Crystal	Symmetry	System	measured	Functional	Remark	Result
RbCs2I3(100)	Immm	thickness t = 8.0 Å	-	HSE12s	-	E_vac − E_CBM 1.6 eV
W2La2O9	P-1	Mo_La (site 1 of 2), site fraction 1/4	-	SCAN+rVV10	-	total spin moment per cell 3 μB; largest local magnetic moment (spin contribution) 2.395 μB
lithium niobate-type TiMgO3	-	Zr_Ti, site fraction 1/8	-	DFT (PBEsol)	-	ΔE_sub -0.6 eV
La2Pd4GeAs3	C222	-	-	DFT (PBEsol)	-	density of states within about 0.4 eV of the Fermi energy 0.426 states/eV per atom
IrCo5	Cm	(010) surface, 7.6 Å film	-	DFT (PBEsol)	-	density of states within about 0.2 eV of the Fermi energy 1.112 states/eV per atom; degree of spin polarisation around EF -47.66 %; largest local magnetic moment (spin contribution) 1.968 μB
TiNi(100)	Pnma	thickness t = 10.2 Å	-	DFT (PBEsol)	-	specific surface energy 2.4 J/m²
ε-FeSi	P2_13	Bi_Si, site fraction 1/16	-	DFT (PBEsol)	doubtful	ΔE_sub 4.7 eV
Al3In3P2Sb4	P1	Al_In^× (next to 4 Sb), 24 atoms per supercell	-	DFT (r2SCAN)	-	avg. 1NN radial relaxation around the defect (+ outward, − inward) -0.112 Å; max. displacement of host atoms 0.128 Å
Cu3CoTi4(100)	I4mm	thickness t = 4.3 Å	-	DFT (PBEsol)	-	density of states within about 0.2 eV of the Fermi energy 1.012 states/eV per atom
NiPtCoFe(100)	I-4m2	thickness t = 3.7 Å	-	DFT (r2SCAN)	-	specific surface energy 2.4 J/m²
Ru2LaSrGe2	P4mm	Vac_Ru^×, 24 atoms per supercell	-	hybrid DFT (HSE06)	-	density of states within about 0.4 eV of the Fermi energy 0.528 states/eV per atom
Fr2ThI6	P-3m1	(0001) surface, 13.7 Å film	-	r2SCAN+D3(BJ)-ATM	-	specific surface energy 0.1 J/m²
GdAu2In	Fm-3m	-	-	DFT (PBEsol)	-	magnetic moment per atom 1.8 μB/atom
Ta5NbW3Ru3	Pm	neutral W vacancy (site 3 of 3), 24-atom cell	-	rev-vdW-DF2	doubtful: the average over energy may be far from the value at the Fermi level itself, and can even change the other way	density of states within about 0.4 eV of the Fermi energy 0.515 states/eV per atom
W2TaHf5C8	P2/m	-	-	HISS+SOC	doubtful: it includes the strain energy of another functional's geometry	alloy formation enthalpy from the R-3m parent compounds Ta3WC4 and Hf3WC4 -25.37 meV per atom
Fe3O4	Cmcm	-	Fe3O4 (Fd-3m): ordered moment 3.82 μB (for Fe, A site, polarized neutron diffraction)	HISS	-	largest local magnetic moment (spin contribution) 4.016 μB
Ni2B(311)	Fm-3m	thickness t = 8.7 Å	-	DFT (PBEsol)	-	density of states within about 0.2 eV of the Fermi energy 0.429 states/eV per atom
PdSnSe4	-	sheet	-	MS-B86bl	-	E_vac − E_CBM 4.9 eV
alpha′-Ag3In	Pm-3m	Hg substituting for In, 1 in 8	-	DFT (r2SCAN)	-	lattice parameter along the a axis 4.185 Å; average distance from the dopant site to its 12 nearest neighbors 2.965 Å; relative change in volume per atom 0.023 %
VTi4Ge3(101)	I4/mcm	thickness t = 4.4 Å	-	HSE12s	-	WF 3.9 eV
YScCSe	P63mc	(11-20) surface, 3.6 Å film	-	DFT (PBEsol)	-	IP 3.8 eV
TaTe2	R3m	sheet, 1 layer	-	r2SCAN+rVV10	-	density of states within about 0.2 eV of the Fermi energy 0.884 states/eV per atom
GaMg3(11-20)	P-6m2	thickness t = 6.4 Å	-	hybrid DFT (HSE06)	doubtful: it includes the strain energy of another functional's geometry	specific surface energy 0.7 J/m²
Ca3Mg2Cu2P4	P-3m1	-	-	PBEsol+D3	-	theoretical maximum bandgap in the neighbourhood of the Fermi energy 0.338 eV; theoretical E_gap (HOMO-LUMO) 0.338 eV